DFT results

Within RPBE on r2SCAN geometries, one impact of a neutral 25 eV Kr atom on amorphous SiO2 with free OH at a surface density of 1.4 groups/nm² (incident along the normal, on a line that passes 0.34 Å from O 0.6 Å below the top and 1.46 Å from Si 1.2 Å below the top, slab at 0 K) (remark: not checked against measurements; a longer run might end differently; one trajectory, not a mean; a learned potential made the glass; too near zero to tell its sign) is found to have a residual energy change of the relaxed slab with the Kr and everything it emitted, at rest, versus the pristine slab and the isolated projectile of 0.08 eV.
W in place of one Ti atom 4.5 Å below the Si-terminated C49-TiSi2(021) surface (axes a < c < b) was studied in BEEF-vdW on rescaled rev-vdW-DF2 geometries (remark: the same calculation in rev-vdW-DF2 missed its lab check on pure metals; the real surface would probably be partly covered by its own adatoms), where its substitution energy of W for Ti relative to bulk W and bulk Ti equals 1.47 eV.
Within HISS, N at the O position in o-HfO2 (Pca21) (on the O site with 4 Hf neighbours at a mean 2.18 Å, net spin 0 μB at charge +7 and 1 μB at charge +6) (remark: it has rearranged away from the named sites; a lower electronic state was found; one charge is never the lowest (negative U); an unsure charge correction; a lower structure may be missing; such values missed their lab check) is found to have a Franck–Condon relaxation energy in charge state +7 after a vertical transition from charge state +6 of 3.13 eV and a Franck–Condon relaxation energy in charge state +6 after a vertical transition from charge state +7 of 4.11 eV.
interstitial oxygen close to the interface of SiO2 with the (11-20) face of 4H-SiC (1.0 Å into the amorphous SiO2 from interface 2, bonded to 2 Si at charge +2, bonded to 2 Si at charge -2) was studied in TASK (remark: one site in one model; a metastable level in HSE06; its rebonding leaves an atom further out short of a bond; the same calculation in HSE06 missed its lab check), where its (0/-1) charge transition level above the VBM of 4H-SiC equals 2.60 eV and its (-1/-2) charge transition level above the VBM of 4H-SiC equals 1.49 eV.
The reaction N-Ga(NMe2)2* + NH3 → N-Ga(NH2)(NMe2)* + HNMe2 (co-reactant's ligand exchange; following N-H* + Ga(NMe2)3 → N-Ga(NMe2)2* + HNMe2; the grafted Ga is bonded to one NH and one NH2 of the surface) on GaN(10-10) with NH2 and H coadsorbed on all surface Ga and N sites, respectively (one per site) (0.99 nm² cell) was studied in HSE06-D3(BJ)//r2SCAN+rVV10 (remark: r2SCAN+rVV10 missed its lab check on barriers; a higher saddle may lie on the way; the path ends above the lowest product, and the step's own rise may be far lower), where its overall energy barrier including desorption (largest rise from any state to a subsequent one) equals 1.47 eV.
diffusion of B through the fcc Cu lattice was studied in RPBE (remark: the same calculation in r2SCAN missed its lab check), where its substitutional B energy relative to the most stable B site there equals 0.42 eV and its energy of B in the interstitial position above its ground-state configuration there equals 0.00 eV.
Within PBEsol ΔSCF on HSE06 geometries, an O atom (bonded to 3 Al at 1.75 to 1.84 Å; 3.0 Å from the defect's centre; 2.8 Å into the amorphous Al2O3 from the interface) at an O vacancy with 2 N in place of 2 O beside it (charge +6; 0.1 Å into the amorphous Al2O3 from the interface) in a stack of amorphous Al2O3 film on amorphous InGaZnO4 (remark: atoms' shifts narrowly missed their lab check; one small model of the interface; includes a wider rearrangement of the stack; an unsure alignment; atoms move off their sites) is found to have an O 1s binding energy shift relative to the average inside the defect-free amorphous Al2O3 of 2.60 eV, an initial-state component of the O 1s binding-energy shift, referenced to the average peak position inside the pristine a-Al2O3 of 2.65 eV and a final-state shift ΔEFS(O 1s) vs. the mean line inside a-Al2O3 without the defect of -0.05 eV.
Within r2SCAN on HSE06 geometries, Co at the Ti position in anatase (TiO2) (charge +1, spin 1, about Cs symmetry, nucleus: Ti with 6 O at 1.94 to 2.00 Å, 3.01 Å from the atom with the most spin) (remark: a lower, rearranged state exists) is found to have a Voronoi atomic spin population ρ of 0.001 electrons.